AlN (aluminum nitride) (Fm-3m), (110) face, thickness t = 8.6 Å | HSE06 hybrid DFT | E_vac − E_VBM 5.37 eV; vs measured: AlN (P63mc): ionisation energy = 9.5 eV (air-exposed epitaxial film, unchanged after sputter and anneal, synchrotron ARUPS)